First-principles data

| formula | system | method | remark | result |
|---|---|---|---|---|
| a Ge vacancy near the interface of pseudomorphic Ge on Si(001) | 2.2 Å into the Ge from interface 1, at a site bonded to 4 Ge, Fermi level at the VBM of Ge, against Ge | HSE06 hybrid DFT | one site in one model; not checked against measurements | E_form(q = 0) 1.91 eV; E_form(q = -1) 1.95 eV; E_form(q = -2) 2.25 eV |
| gaseous NbS2 | name: niobium disulfide | binary-encounter-Bethe (BEB) theory on G0W0 levels//ωB97X-D3(BJ) | not checked against measurements | total cross section for ionization by electron impact at 10 eV 0.522 Å²; total cross section for ionization by electron impact at 12 eV 2.38 Å²; total cross section for ionization by electron impact at 15 eV 5.26 Å²; total cross section for ionization by electron impact at 20 eV 8.67 Å²; total cross section for ionization by electron impact at 30 eV 12.6 Å²; total cross section for ionization by electron impact at 50 eV 14.6 Å² |
| c-boron nitride | vacancy–H complex (Vac(N)–H(i)), charge +1, spin 1/2, about C3v symmetry, nucleus: B with 4 N at 1.56 Å, 3.12 Å from the atom with the most spin, mean of 3 alike | r²SCAN on HSE06 geometries | - | boron-11 quadrupole coupling constant (QCC) 0.20 MHz; spin-up minus spin-down electron count in the atom's Voronoi cell 0.005 electrons |
| hydroxylated α-Al2O3(0001) slab carrying 15.3 bridging OH groups per square nanometer of surface | Hf atom (in H2HfO2; bonded to 2 O, and to 3 O of the surface) of the adsorbed product of the step O-H* + O-Hf(OH)3* → (O)2Hf(OH)2* + H2O (earlier: HfCl4 binds at O-H and loses Cl as HCl, then H2O replaces the grafted group's Cl with OH, releasing HCl (three times)), adsorption density 0.73 nm⁻² | r²SCAN+rVV10 | the product may have lower forms | height along the surface normal, measured from the adsorbate-free slab's topmost heavy atom 1.1 Å |